1. HfAs2 (0 0 1) surface (space group Pnma): DFT (r2SCAN) surface energy σ 1.11 J/m²
2. Sr6Si2O9Te (3 3 1) surface (space group Fm-3m): DFT (r2SCAN) (remark: may be polar) surface energy σ 1.20 J/m²